Calculated properties

| compound | case | method | remark | H(298 K) − ΣH(free reactants, 298 K) [kJ mol⁻¹] |
|---|---|---|---|---|
| reactant complex of the gas-phase protolysis Ir(Me-amd)(CO)2 + N2H4 → Ir(NH2NH)(CO)2 + HMe-amd | singlet; HMe-amd: N,N'-dimethylacetamidine, Me-amd: N,N'-dimethylacetamidinate | PW6B95-D3(BJ)//ωB97X-D3(BJ) | not checked against measurements | -24.1 |
| encounter complex in the gas-phase protolytic reaction of Al(CH3)3 with N2H4 yielding Al(NH2NH)(CH3)2 and CH4 | spin-zero state | ωB97M-V//ωB97X-D3(BJ) | not checked against measurements | -102.7 |
| reactant complex of the gas-phase abstraction Hf(N(CH3)2)4 + H → Hf(CH3NCH2)(N(CH3)2)3 + H2 | doublet spin state | ωB97M-V//ωB97X-D3(BJ) | not checked against measurements | -37.9 |
| an intermediate of the gas-phase ligand exchange Ru(Me-amd)2(CO)2 + BH3 → RuH(Me-amd)(CO)2 + BH2N(C(CH3)(NCH3))(CH3) | singlet, with both the old and the new bonds; Me-amd: N,N'-dimethylacetamidinate | PBE0-D3(BJ)//ωB97X-D3(BJ) | not checked against measurements | -205.9 |
| reactant complex of the gas-phase insertion Ru(CH3)Cp(CO)2 + SiH2 → Ru(SiH2CH3)Cp(CO)2 | spin-zero state | PBE0-D3(BJ)//ωB97X-D3(BJ) | not checked against measurements | -73.8 |
| reactant complex of the gas-phase oxidative addition Ru(CH3)Cp(CO) + SiH2Cl2 → Ru(SiH2Cl)(CH3)CpCl(CO) | spin-zero state | PBE0-D3(BJ)//ωB97X-D3(BJ) | not checked against measurements | -187.0 |
| reactant complex of the gas-phase abstraction Si(CH3)3(N(CH3)2) + OH → Si(CH2)(CH3)2(N(CH3)2) + H2O | doublet spin state | PBE0-D3(BJ)//ωB97X-D3(BJ) | not checked against measurements | -40.0 |
| pre-reaction complex of the gas-phase insertion TaI5 + SiF2 → Ta(SiF2I)I4 | spin-zero state | ωB97M-V//ωB97X-D3(BJ) | not checked against measurements | -36.7 |